Computed values

rigid-ion Morse (force field) run on TiGeO₄ (space group I4̄m2), -3.6% equibiaxial strain in (110), other strain components zero finished: lowest zone-centre optic mode frequency (negative when imaginary) = 257.4 1/cm
PBEsol run on HfPdAgSi2 (space group I-4m2) finished: lowest zone-centre optic mode frequency (negative when imaginary) = 66.33 1/cm, basal-plane resistivity due to electron-phonon scattering at 300 K = 27.85 uOhm cm, phonon resistivity ρph parallel to c at T = 300 K = 24.30 uOhm cm, electron-phonon coupling parameter = 0.483, electronic mean free path at T = 300 K = 6.307 nm
HSE06 run on Sr₂PtAl (space group R3m) finished: lowest zone-centre optic mode frequency (negative when imaginary) = 68.29 1/cm
HISS run on PdAuAgIn (space group I-4m2) finished: lowest zone-centre optic mode frequency (negative when imaginary) = 87.57 1/cm